Computed values

IrIn8O8 [#139], neutral oxygen vacancy defect, supercell size: 34 atoms, reference: pure elements; PBEsol; formation energy: 2.2 eV
TiIrCuAl [F-43m], (110) surface, 10.7 Å film; r²SCAN; work function: 4.4 eV
cadmium hexafluorozirconate (CdZrF6) [#225], (001) face, 4.2 Å thick layer; HSE06+BSE; binding energy of the lowest direct exciton: 2.910 eV; energy of the lowest bright exciton: 4.393 eV
Ta3V8Au [#156]; LDA; density of states within about 0.4 eV of the Fermi level: 1.056 states/eV per atom
Sr3Al2SnO9 [#164], neutral interstitial hydrogen atom, supercell size: 45 atoms, reference: pure elements; rev-vdW-DF2 (remark: doubtful: it includes the strain energy of another functional's geometry); formation energy: -1.1 eV
Ru3Rh2CoAl6 [C2/m]; r²SCAN; lattice constant a: 7.238 Å; lattice constant b: 12.53 Å; lattice constant c: 4.177 Å
PbTe2(001) [#58], 4.7 Å thick layer; rev-vdW-DF2; surface energy: 0.2 J/m2
CrRuFeGe [#160], neutral ruthenium vacancy defect, periodic cell with 32 atoms; PBEsol+DMFT; largest lasting moment of a d shell in the paramagnet: 2.207 μB; largest instantaneous moment of a d shell: 2.793 μB